Calculated properties

crystal & symmetry & case & method & remark & result \\
\hline
amorphous InGaZnO4 (a-InGaZnO4) & - & In atom (bonded to 6 O at 2.04 to 2.61 Å), defect-free, quenched sample 5 & DFT (r2SCAN) & such values missed their lab check, which had only other elements; a learned potential made the glass; the sign means little, as η is near 1 & quadrupole coupling C_Q of ¹¹⁵In -268 MHz; field-gradient asymmetry η 0.96 \\
hexagonal Ni4LuB & P6/mmm & r2SCAN structure & DFT (r2SCAN) & - & product ρλ of resistivity and mean free path (constant mean free path, along a) 22.2 ×10⁻¹⁶ Ω m²; product ρλ of resistivity and mean free path (constant mean free path, along c) 8.94 ×10⁻¹⁶ Ω m²; product ρλ of resistivity and mean free path (constant mean free path, from the conductivity's mean over directions) 14.9 ×10⁻¹⁶ Ω m² \\
one Y adatom on free-standing monolayer 1H-MoS2 with a 21.8° pentagon-heptagon tilt boundary containing S-S bonds & - & at the transition state for passing through & r2SCAN+rVV10 & - & distance from the sheet's mid-plane 1.53 Å; Bader charge of Y 1.85 e; shortest Y-S distance 2.46 Å; shortest Y-Mo distance 3.06 Å; deformation energy of the sheet 3.75 eV \\
homogeneous gas-phase protolytic reaction between SiH3N(CH3)2 and HCl producing SiH3Cl and HN(CH3)2 & - & - & transition-state theory with Eckart tunneling on CCSD(T)//ωB97X-D3(BJ) & the same calculation in ωB97M-V missed its lab check on rates; overstated, as the saddle lies below the reactants & log10 of the rate constant in cm³ molecule⁻¹ s⁻¹ (100 °C, high-pressure limit) -11.6; log10 of the rate constant in cm³ molecule⁻¹ s⁻¹ (200 °C, high-pressure limit) -12.1; log10 of the rate constant in cm³ molecule⁻¹ s⁻¹ (300 °C, high-pressure limit) -12.4; log10 of the rate constant in cm³ molecule⁻¹ s⁻¹ (400 °C, high-pressure limit) -12.6 \\
NH2/NH3-terminated GaN(0001) (3:1, one adsorbate on each top Ga atom) & - & surface N atom (bonded to 4 Ga; 2.6 Å below the surface's top heavy atom; one of 12 alike) & r2SCAN+rVV10 & the slab has an unscreened polarization field & shortest bond length N-Ga 1.92 Å; longest bond length N-Ga 1.95 Å \\
indiffusion of atomic nitrogen at the aluminum/iridium-terminated IrAl(110) surface & - & 2.0 N atoms/nm², from its most stable site up to 2.15 Å deep to that 2.15 to 4.3 Å deep & rev-vdW-DF2 & not checked against measurements & overall barrier (without zero-point energy) 1.18 eV; zero-point correction to the barrier -0.02 eV; rate prefactor (300 °C) 7e+12 s⁻¹ \\
reaction Co(tmeda)Cl2* + Al(N(CH3)2)2* → Co(tmeda)Cl* + Al(N(CH3)2)2Cl* on Al/Co-terminated CoAl(110) & - & tmeda: tetramethylethylenediamine & harmonic transition-state theory on rev-vdW-DF2 & this method missed its lab check on barriers; close to its periodic image, so may depend on the cell's size; only an estimate, as no saddle converged & log10 of the forward rate constant in s⁻¹ (200 °C, per site at unit coverages) 5.3; log10 of the forward rate constant in s⁻¹ (300 °C, per site at unit coverages) 6.4; log10 of the forward rate constant in s⁻¹ (400 °C, per site at unit coverages) 7.2; log10 of the backward rate constant in s⁻¹ (300 °C, per site at unit coverages) -0.9 \\
bare Si(001)-2×1 & - & band of the wag of SiH2 bonded to C and Si (mixed with the rock of CH3 bonded to Si; one mode per cell) at the reacting site after the step SiH3CH3(g) → SiH2CH3* + H* (at the two atoms of one dimer (bare Si and bare Si)), 2.4 nm² cell & r2SCAN+rVV10 & the product may have lower forms & harmonic wavenumber 668 cm-1; harmonic wavenumber with D in place of H 496 cm-1 \\
a free-standing (001) film of 8 cation layers cut from tetragonal (P42/nmc) Hf0.5Zr0.5O2 & - & indexed on a 3.6 × 3.6 × 5.2 Å cell, Hf and Zr in alternate planes, in-plane lattice relaxed, with areas as cut, bare & one-shot HSE06 on r2SCAN+rVV10 orbitals and geometries & not checked against measurements & energy of the crystal that it was cut from relative to the bulk monoclinic (P21/c) phase 125.5 meV per cation \\
entrance-channel complex of the gas-phase RhCl(CO)2 + SiH3 → Rh(CO)2 + SiH3Cl abstraction & - & doublet & ωB97M-V//ωB97X-D3(BJ) & not checked against measurements & enthalpy at 298 K relative to the separated reactants -178.6 kJ/mol \\
monoclinic ZrO2 & - & point defect Ar_i, in the lowest form on its migration path & DFT-PBEsol & not checked against measurements & relaxation volume (charge 0) 14.0 Å³ \\
SrTiO3–BaZrO3 perovskite superlattice with (110) orientation & - & 2 and 2 cation planes in turn, stress-free, space group P2, pseudocubic axes a ≤ b & DFT-PBEsol & the same calculation in PBEsol on the r2SCAN+rVV10 structure missed its lab check & optical permittivity along a 5.36; optical permittivity along b 5.39; optical permittivity along c 4.99 \\
diamond-cubic Ge & Fd-3m & Si on Ge's site, at the measured lattice, charge 0, atom: Ge with 1 Si at 2.41 Å and 3 Ge at 2.45 Å, 2.4 Å from the defect & PBEsol ΔSCF on r2SCAN geometries & such values missed their lab check; one k-point can split like atoms by about 0.3 eV & core-level Ge 2p binding-energy shift (relative to the perfect crystal) 0.00 eV \\
rutile-type TiO2 with 1 Ge substituted for Ti per 8 formula units & - & (001) film at -2% biaxial strain, space group C2/m, the ideal rutile cell's axes a ≤ b & DFT (LDA) & not checked against measurements & lattice constant a 4.442 Å; lattice constant b 4.442 Å; lattice constant c 2.958 Å; volume per formula unit 29.18 Å³; largest deviation of a cell angle from 90° 0.1 degrees \\
gaseous GeF(dmamp)⁺ & - & doublet, cation of: (1-dimethylamino-2-methyl-2-propoxo)fluorogermanium & ωB97X-D3(BJ) & - & Hirshfeld charge on the Ge atom 0.63 e; Hirshfeld charge on the F atom -0.18 e; Hirshfeld charge on the 1-dimethylamino-2-methyl-2-propoxo ligand 0.55 e; Hirshfeld spin population on the Ge atom 0.62; Hirshfeld spin population on the F atom 0.10; Hirshfeld spin population on the 1-dimethylamino-2-methyl-2-propoxo ligand 0.29 \\
bare (110) face of tungsten & - & reaction Mo(CO)6 → Mo(CO)5* + CO* at a full inhibitor layer of hexanethiol (bound by HexSH → C6H13S* + ½ H2; 6.1 per nm²), 1.48 nm² cell, gas at 10 Pa & transition-state theory on rev-vdW-DF2//r2SCAN+rVV10 & not checked against measurements; from a constrained structure, not a true saddle; other bonds change too; the final products' energy is unknown; the inhibitors move aside, over an unknown barrier; the top may be a constrained point on the way into the layer; with estimated vibrations & log10 of the net rate per site in s⁻¹, ignoring competing reactions (150 °C) -38.6; log10 of the net rate per site in s⁻¹, ignoring competing reactions (250 °C) -31.8; log10 of the net rate per site in s⁻¹, ignoring competing reactions (350 °C) -27.0 \\